compound  space group  system  functional  result
BaCuCr2O8  P-1, #2  -  r²SCAN  site moments (Cu) 0.67 μB
BaSn4  Cmcm, #63  -  r²SCAN  elastic constant (C44) 18.5 GPa; elastic constant (C55) 24.6 GPa; elastic constant (C66) 26.0 GPa
BaCu2SnSe4  Ama2, #40  Sn-119 Moessbauer spectrometry  r²SCAN+rVV10  isomer shift against CaSnO3 or SnO2 (Sn) 1.80 mm/s; quadrupole splitting (Sn) 0.32 mm/s; field gradient Vzz (Sn) -3.77 ×10²¹ V/m²; field gradient's asymmetry (Sn) 0.43
KLaSe4  P4/nbm, #125  -  r²SCAN+rVV10 shifted to the HSE06 gap  refractive index at long wavelengths 2.53; electronic permittivity 6.40; refractive index at 589 nm 2.78; birefringence at long wavelengths 0.486; birefringence at 589 nm 0.661; onset of direct absorption at 1 per μm 2.38 eV
Sc3MnRh4  R-3m, #166  -  r²SCAN  states at the Fermi level per eV per atom of its element (Sc 3d) 0.19; states at the Fermi level per eV per atom of its element (Mn 3d) 0.11; states at the Fermi level per eV per atom of its element (Rh 4d) 0.12
AgCr2PaO8  I-4m2, #119  -  r²SCAN  net moment 0.17 μB/atom
CrNbO4  C2/m  -  r²SCAN+U shifted to the HSE06 gap  onset of direct absorption at 1 per μm 3.94 eV; calculated onset above band gap 0.27 eV; onset of direct absorption at 10 per μm 4.12 eV; direct absorption at 589 nm 0.00 per μm; efficiency of an ideal solar cell 0.5 μm thick by direct absorption 0.2 %
Pd8Sn2Bi  Immm, #71  -  r²SCAN  absorption of a small sphere in water (400 to 700 nm) 21 μm²/μm³; absorption of a small sphere in water (700 to 1350 nm) 4.7 μm²/μm³